DFT results

- monoclinic BaAlRhO4 (space group P2_1/m, No. 11): r²SCAN density 5.87 g/cm³, energy above competing phases 68 meV/atom, cohesive energy 5.59 eV/atom
- triclinic Sc3MoN5 (space group P-1, No. 2): r²SCAN density 4.60 g/cm³, energy above competing phases 157 meV/atom, cohesive energy 6.08 eV/atom
- Y2Rh3AuZn2 (space group P4/mmm): r2SCAN+rVV10 density 9.93 g/cm³, energy above competing phases 110 meV/atom, cohesive energy 4.77 eV/atom, states at Fermi level 0.37 per eV per atom
- AgZn3O4 (space group P42/mmc), bands: r2scan: constrained RPA (on r2SCAN's bands without spin) repulsion U in the frontier d bands by constrained RPA 2.2 eV, ratio U/W of the frontier d bands by constrained RPA 2.21, ratio of the cost of moving an electron between two ions to its orbitals' spread by hopping 1.97
- triclinic VZnC (space group P1, No. 1): r²SCAN calculated band gap 0.0 eV
- Mo3Cr (space group P4/nmm), (102) surface: r²SCAN surface energy 3.1 J/m2
- HfTi5Cr6Ge6 (space group Amm2), double counting: fixed, bands: pbesol, kelvin: 600: PBEsol+DMFT at 600 K with a fixed double counting, paramagnetic paramagnet's gap by DMFT 0.0 eV, mass enhancement by DMFT 2.85, electronic heat capacity coefficient γ by DMFT, per formula unit 239.8 mJ/(mol K²), lasting local moment by DMFT 1.76 μB, instantaneous local moment by DMFT 2.65 μB
- hexagonal Hf6AlP2 (space group P-6, No. 174): r2SCAN+rVV10 volume 18 Å³/atom
- monoclinic K5Ag6TbCu2F32 (space group P2, No. 3), (110) slab: r²SCAN (remark: may be polar) surface energy 0.3 J/m2
- tetragonal TaO2(NO3) (space group I4/m, No. 87): r2SCAN+rVV10 volume 15 Å³/atom
- hexagonal Cr2NbO6 (space group P6_3/mcm, No. 193): r2SCAN+U volume 10 Å³/atom
- hexagonal Cs2SrSnI6 (space group P6_3/mmc, No. 194): r²SCAN volume 53 Å³/atom
- cubic MgPdTe (space group P-43m, No. 215): r2SCAN+rVV10 formation energy -0.7 eV/atom
- tetragonal Zr2TaTc4C3 (space group I4/mmm, No. 139): r²SCAN bulk modulus 273 GPa
- orthorhombic LuFeSi2 (space group Cmcm, No. 63), double counting: fixed, bands: r2scan, kelvin: 600: r2SCAN+DMFT at 600 K with a fixed double counting magnetic ions' share of the states at the poorer edge of the gap by DMFT, taken as 0 if there is no gap or a wide band sets it 0.00 %
- monoclinic Ta2VN5 (space group C2/m, No. 12): r²SCAN (remark: the magnetic order is undecided) largest atomic moment 0.59 μB, magnetisation 0.04 T, size of the spin polarisation at Fermi level 6 %, lead of parallel spins over the best other order -3 meV per magnetic atom
- HfMoN (space group P4/nmm): r²SCAN shear modulus 157 GPa, Young's modulus 394 GPa
- cubic TiTaMn6 (space group Fm-3m, No. 225), (110) slab: r²SCAN work function 4.0 eV
- rhombohedral Al(H2PO4)3 (space group R3c, No. 161): r2SCAN+rVV10 formation energy -2.0 eV/atom
- orthorhombic CuSiO3 (space group Pbcm, No. 57): r2SCAN+U (remark: the magnetic order is undecided) largest atomic moment 0.71 μB, magnetisation 0.00 T, lead of parallel spins over the best other order 0.0 meV per magnetic atom
- rhombohedral La2Th3 (space group R-3m, No. 166), (10-14) slab: r2SCAN+rVV10 work function 3.3 eV
- Tm5ZrMnCo9Si2 (space group P3m1): r²SCAN (remark: 4f moments left out) largest atomic moment 2.92 μB, magnetisation 0.34 T, size of the spin polarisation at Fermi level 32 %, lead of parallel spins over the best other order 21 meV per magnetic atom
- PrTm4OsTe4 (space group Cm): r2SCAN+rVV10 volume 29 Å³/atom
- triclinic Sr4Ca4Ti3Ge5O24 (space group P1, No. 1), (110) slab: r²SCAN surface energy 1.3 J/m2